the hydrogen interstitial (H_i) in the vicinity of the interface between HfO₂/SiO₂ and Si₀.₇₅Ge₀.₂₅(001) coherently strained to silicon (0.3 Å into the amorphous SiO2 from interface 4, the lower (001) face of Si0.75Ge0.25 against SiO2, bonded to 1 O at charge +1, bonded to 1 Si at charge -1) was studied in HSE06 (remark: one site in one model; its rebonding leaves an atom further out short of a bond; not converged with the cell's size; its depth differs with its charge; this method missed its lab check), where its effective correlation energy U_eff at charge state 0 equals -1.67 eV.
An O atom (bonded to 3 Ga; 2.93 Å from the defect) at an O vacancy holding one H (charge +1; as H on metal; the missing O was bonded to 3 Ga; nearest metals Ga at 1.9 Å, Ga at 1.9 Å, Ga at 2.2 Å, Ga at 3.2 Å and Ga at 3.4 Å) in amorphous Ga2O3 was studied in r2SCAN (remark: such values missed their lab check; a learned potential made the glass), where its ¹⁷O quadrupole coupling constant (C_Q) equals 6.64 MHz and its EFG asymmetry parameter η equals 0.18.
Within HSE06 on r2SCAN geometries, a Ga atom (bonded to 4 O; 3.72 Å from the defect) at interstitial H (charge -1; as a hydroxyl; nearest metals In at 2.4 Å, Ga at 2.5 Å, Ga at 2.7 Å, In at 2.8 Å and In at 2.8 Å) in amorphous In-Ga-Zn oxide (In:Ga:Zn = 1:4:1) (remark: such values missed their lab check; a learned potential made the glass; metals trap two of the electrons, and in HSE06 such forms are almost never as stable as charge +1; includes a lasting rearrangement of the glass) is found to have a quadrupole interaction constant C_Q of the ⁷¹Ga nucleus of -13.0 MHz.
Within optB88-vdW//rev-vdW-DF2, the SiCl₄* → SiCl₃* + Cl* reaction on CO-precovered (6.2 CO/nm²) RuSi(110) of CsCl type with Ru/Si termination (A = 0.97 nm²) (remark: the same calculation in rev-vdW-DF2 missed its lab check on clean surfaces' barriers; DFT didn't follow the whole path) is found to have an intrinsic activation energy of the surface step, from the adsorbed reactant of 1.21 eV and an apparent activation barrier, referenced to the gas-phase reactant of 0.59 eV.
Within TASK on r2SCAN geometries, MgZnO2 (Pmc21) with Sb on 3.12% of the Zn sites (6.6×10²⁰ cm⁻³) (ordered alloy, periodic array of neutral dopants, at the undoped r2SCAN lattice, site symmetry m, no spin-orbit coupling) (remark: not checked against measurements; another form is close in energy, and other methods may prefer it) is found to have a Fermi level position with respect to the conduction band edge (EF − Ec) of 0.533 eV.
A surface F atom (bonded to Mo of the adsorbate; 2.6 Å above the adsorbate-free surface's top heavy atom) beside reacted MoO2Cl2 (turned into Cl2FMoO2 (with F from the slab, on F and Ga)) on GaN(10-10), with one F on each top Ga and one H on each top N (θ = 1.01 nm⁻²) was studied in r2SCAN+rVV10 (remark: other products may be lower), where its distance from surface F to the bonded Mo atom of the adsorbate equals 1.85 angstrom.
an Ga atom dissolved interstitially in amorphous Ni₅₅W₄₅ (relaxed from the largest voids, site-averaged) was studied in r2SCAN (remark: this method missed its lab check; a learned potential made the glass; other atoms move most in some hops; single hops understate the barrier to diffusion), where its lowest barrier for a single hop equals 2.28 eV.
Within HSE06-D3(BJ), the band of the antisymmetric N-H stretch of NH2 bonded to Hf (one mode per cell) at the reacting site after the step O-HfBr3* + NH3 → O-HfBr2(NH2)* + HBr (earlier: HfBr4 binds at O-H and loses Br as HBr) on (101)-oriented alpha-cristobalite SiO₂ with 4.9 Q3 Si-OH surface sites per nm² (simulation cell of 1.6 nm²) (remark: not checked against measurements; the product may have lower forms) is found to have an out-of-plane IR intensity per cell of 9.3 km/mol.
a shorted capacitor of wurtzite Al0.86B0.14N (0001) between W-ended WN(0001) electrodes (8 cation planes thick, ordered alloy with zigzag chains of the rarer cation, NiAs-type WN strained to fit the film, single domain, at the interface that the polarization points away from) was studied in r2SCAN+rVV10 (remark: not checked against measurements; the electrode is strained by up to 5.5%; an interface reacted), where its areal number density of film N to electrode W contacts equals 23.3 per nm², its minimum N(film)–W(electrode) interatomic distance d_min equals 2.18 angstrom, its average N(film)–W(electrode) contact distance equals 2.35 angstrom, its areal number density of film Al to electrode W contacts equals 26.9 per nm², its minimum Al(film)–W(electrode) interatomic distance d_min equals 2.71 angstrom and its average Al(film)–W(electrode) contact distance equals 3.02 angstrom.
Within r2SCAN+rVV10 with HSE06 band edges + a hydrogenic model with r2SCAN's band mass, Auᵢ in rhombohedral Bi₂Se₃ (R3̄m, rhombohedral) (remark: a lower state may be missing; spin-orbit coupling matters here, and is left out; less sure for a partly filled d or f shell; this method missed its lab check) is found to have a (+1/0) CTL above the VBM of 0.81 eV and a (+1/0) CTL below the CBM of 0.00 eV.
I on As's site in Ga7AlAs8 (F-43m) (an ordered alloy, on the 16e site with 1 Al + 3 Ga neighbours at a mean 2.45 Å) was studied in r2SCAN with HSE06 band edges (remark: a further charge may be stable), where its highest stable charge state equals 2 e and its lowest stable charge state equals 0.00 e.
A C atom (bonded to 3 H and N; one of 6 alike) of intact adsorbed SiH(NMe2)3 on bare GaAs(110) (coverage 0.74 per nm²) was studied in HSE06 ΔSCF on r2SCAN+rVV10 geometries (remark: its lab check passed, but had no case like this), where its C 1s binding energy (referenced to the vacuum level of the adsorbate-free surface, calibrated to one measured line) equals 291.18 eV.
Within rev-vdW-DF2, the band of the twist of SiH2 bonded to I and N (mixed with the bend of NH bonded to two Si; one mode per cell) at the reacting site after the step N-H* + SiH2I2 → N-SiH2I* + HI on NH₂/NH-terminated β-Si₃N₄(0001) (6.0 NH₂ nm⁻², 6.0 NH nm⁻²) (simulation cell of 1.5 nm²) (remark: not checked against measurements; the product may have lower forms) is found to have an out-of-plane IR intensity per cell of 37 km/mol.
Within r2SCAN+rVV10, the reaction Ga(CH3)2* → GaCH3* + CH3* (decomposition of an adsorbed fragment; the group's CH3 moves to a surface Al atom that is three or more bonds from its site, and its Ga atom bonds to a surface As atom that is two bonds from its site) at two bonded surface atoms (Al-CH3 and As-Ga(CH3)2) on otherwise uncovered (110) surface of AlAs (surface supercell of 1.36 nm²) (remark: not checked against measurements) is found to have a reaction energy, E(products) − E(reactants) of 0.48 eV and a ΔE_rxn, product at the best site found of -0.01 eV.
F on O's site next to La on Hf's site in HfZrO4 (Pc) (polar orthorhombic phase, Hf and Zr in alternate (001) planes, charge -1, spin 1/2, on the O site with 1 Hf and 2 Zr at a mean 2.11 Å, about C1 symmetry, nucleus: Hf with 7 O at 2.05 to 2.23 Å, 3.38 Å from the atom with the most spin) was studied in HSE06 (remark: hardly checked against measurements for such a metal; the isotropic part lacks core polarization), where its ¹⁷⁷Hf principal hyperfine coupling constant (smallest in magnitude) equals 26.9 MHz, its ¹⁷⁷Hf principal hyperfine coupling constant (middle by magnitude) equals 29.0 MHz and its principal component of A(¹⁷⁷Hf) with the largest absolute value equals 29.9 MHz.
an N vacancy with added F near the interface of Si3N4 on the polar faces of GaN (1.5 Å into the amorphous Si3N4 from interface 1, the Ga face, (0001), of GaN against Si3N4) was studied in HSE06 (remark: one site in one model; shallow levels aren't counted; the defect moves or rebonds away from this site), where its equilibrium trap charge state with the Fermi level at Ev of GaN equals 2 e and its most stable defect charge when the Fermi energy is at the bottom of the GaN conduction band equals 0.00 e.
Within harmonic transition-state theory on rev-vdW-DF2, the formation of SiCl₃* and Cl* from SiCl₄* on the Co/Si-terminated CoSi(100) slab at an initial coverage of 13.7 Si* per nm² (A = 1.17 nm²) (remark: this method missed its lab check on clean surfaces' barriers; the saddle is mainly another motion than the bond's breaking; may be too fast, as any rise to the separated fragments isn't counted) is found to have a log10 of the forward rate constant in s⁻¹ at 200 °C of 6.4, a log10 of the forward rate constant in s⁻¹ at 300 °C of 7.4, a log10 of the forward rate constant in s⁻¹ at 400 °C of 8.1 and a log10 of the probability of reaction per surface impingement from the gas at 300 °C of -4.8.
An O atom (bonded to 1 In, 1 Ga and 2 Zn at 1.91 to 2.33 Å) in a-InGaZnO (In:Ga:Zn = 2:1:2) (undefected host, quenched structure no. 5) was studied in r2SCAN (remark: such values missed their lab check; a learned potential made the glass), where its ¹⁷O quadrupole coupling constant (C_Q) equals 1.88 MHz and its EFG asymmetry parameter η equals 0.69.
Within r2SCAN, anatase TiO₂ (I41/amd) with Ce at 1.56% of the Ti positions and a dopant density of 4.6 × 10²⁰ /cm³ (without spin-orbit coupling, periodic arrangement of neutral dopant atoms, undoped bulk r2SCAN cell dimensions) (remark: not checked against measurements) is found to have a shift of the valence band maximum on doping, referenced to the host atomic cores of -0.008 eV, a band-unfolding weight of the VBM state of 97 %, a projection of the VBM state onto Ce of 0.8 %, an EC(doped) − EC(undoped) with the host cores aligned of 0.016 eV, a spectral weight PKm(k) of the conduction band edge state of 97 % and a Ce share of the CB edge of 0.1 %.
Within r2SCAN+rVV10, antipolar o-Hf₀.₅Zr₀.₅O₂ (Pbca) with 6.25% Ca cation substitution compensated by 3.12% vacancies on the O sublattice (Hf₁₅Zr₁₅Ca₂O₆₂ SQS supercell, one configuration, matched to the polar phase's (111) plane at +2% biaxial strain, own lowest-energy orientation) (remark: not checked against measurements) is found to have an energy difference from the polar Pca2_1 film, E − E_film(Pca2_1) of -9.0 meV per formula unit.
Within r2SCAN+rVV10//rev-vdW-DF2, the reaction Rh(EtCp)(cod)* → Rh(EtCp)* + cod* on Rh(111) precovered with 5.7 NH per nm² (1.57 nm² cell, cod: 1,5-cyclooctadiene) (remark: the same calculation in rev-vdW-DF2 missed its lab check on clean surfaces' barriers; the barrier may be too high, as the path starts above the reactants' lowest state; the energy of spin polarization is rev-vdW-DF2's; DFT didn't follow the whole path; the slab's lower magnetic state isn't used; it binds differently on the clean surface; the clean surface's value is doubtful) is found to have a change in transition-state energy from the clean surface, with both energies relative to the gas of 1.81 eV.
Within LAK on r2SCAN geometries, heavily Mn-doped ZnO (P6₃mc) at a doping level of 5.9×10²⁰ cm⁻³ (1.39% of Zn replaced) (without spin-orbit coupling, periodic arrangement of neutral dopant atoms, undoped bulk r2SCAN cell dimensions) (remark: not checked against measurements; other states lie between the host-like edges) is found to have a theoretical energy gap change due to doping, between the band edges of host character of 0.048 eV.
An ordered monolayer of the alkyne C20H38 (R-C≡CH → RCC* + ½ H2, R = octadecyl) on pristine Al(111) (4.84 × 10¹⁴ molecules/cm², 1 per cell) was studied in optB88-vdW on rev-vdW-DF2 geometries (remark: not checked against measurements; noisy by about 0.05 eV), where its bare-surface work function Φ0 equals 4.26 eV.
the reaction Al(C2H5)* → Al* + C2H5* on Al/Cu-terminated θ-CuAl2(101) was studied in RPBE//rev-vdW-DF2 (remark: this method puts whole depositions too far uphill), where its reaction energy with each species adsorbed separately equals 0.21 eV.